Calculated properties

DFT-r2SCAN gives a Zn atom (bonded to 4 O; 2.43 Å from the defect) at interstitial H (charge +1; as a hydroxyl; nearest metals Zn at 2.4 Å, In at 2.6 Å, In at 2.8 Å, In at 2.9 Å and In at 3.0 Å) in indium zinc oxide (amorphous, 2 In per 1 Zn) (remark: not checked against measurements; a learned potential made the glass; the structure isn't a minimum in HSE06; without the cell's charged background, about 0.2 eV higher per unit of positive charge; with the core hole its sign may differ) an initial-state Zn 1s core-level binding energy shift relative to the Zn average in the defect-free film of 0.14 eV and a defect-induced initial-state shift in the Zn 1s binding energy of the same atom of -0.03 eV.
DFT-r2SCAN predicts that a Zn atom (bonded to 4 O; 3.34 Å from the defect) at an O vacancy (charge +2; the missing O was bonded to 2 In and 2 Zn; nearest metals Zn at 2.2 Å, In at 2.5 Å, Zn at 2.6 Å, In at 2.6 Å and Zn at 3.3 Å) in indium zinc oxide (amorphous, 1 In per 2 Zn) (remark: not checked against measurements; a learned potential made the glass; without the cell's charged background, about 0.2 eV higher per unit of positive charge; with the core hole its sign may differ) has an initial-state Zn 1s core-level binding energy shift relative to the Zn average in the defect-free film of 0.08 eV and a defect-induced initial-state shift in the Zn 1s binding energy of the same atom of -0.03 eV.
DFT-r2SCAN gives a Zn atom (bonded to 5 O; 2.82 Å from the defect) at interstitial H (charge -1; as a hydroxyl; nearest metals Zn at 2.3 Å, Zn at 2.3 Å, Zn at 2.4 Å, Zn at 2.4 Å and Zn at 2.5 Å) in gallium zinc oxide (amorphous, 1 Ga per 5 Zn) (remark: not checked against measurements; a learned potential made the glass; it may ionize in a larger cell; metals trap two of the electrons, and in HSE06 such forms are almost never as stable as charge +1; includes a lasting rearrangement of the glass; without the cell's charged background, about 0.2 eV higher per unit of positive charge; with the core hole its sign may differ) an initial-state Zn 1s core-level binding energy shift relative to the Zn average in the defect-free film of -0.21 eV and a defect-induced initial-state shift in the Zn 1s binding energy of the same atom of -0.09 eV.
DFT-r2SCAN predicts that a Zn atom (bonded to 4 O; 2.95 Å from the defect) at an O vacancy with one H 2.4 Å away (charge -1; as H on metal; the missing O was bonded to 1 In, 1 Ga and 2 Zn; the metals nearest to the vacant site are Zn at 1.5 Å, Zn at 1.6 Å, In at 2.0 Å, Ga at 3.0 Å and Ga at 3.6 Å) in amorphous indium gallium zinc oxide with an atomic ratio of In:Ga:Zn = 1:1:2 (remark: not checked against measurements; a learned potential made the glass; it may ionize in a larger cell; metals trap two of the electrons, and in HSE06 such forms are almost never as stable as charge +1; includes a lasting rearrangement of the glass; without the cell's charged background, about 0.2 eV higher per unit of positive charge; with the core hole its sign may differ) has an initial-state Zn 1s core-level binding energy shift relative to the Zn average in the defect-free film of -0.51 eV and a defect-induced initial-state shift in the Zn 1s binding energy of the same atom of 0.02 eV.